Simulation summary

When orthorhombic Ag2HgGeSe4 (space group Pmn21) is calculated with DFT-r2SCAN, the longest distance from Hg to its first shell of neighbours is 2.726 Å.